Task: estimate the DFT (PBEsol) result for In₂Ga₃AlP₆ in Pmm2 (remark: doubtful).
Answer: mean high-frequency relative permittivity 10.51, lattice thermal conductivity at 300 K, averaged over x, y and z 29.71 W/(m K), mean κ_lat of the monoisotopic crystal at T = 300 K 30.19 W/(m K) and n_∞ (orientational average) 3.242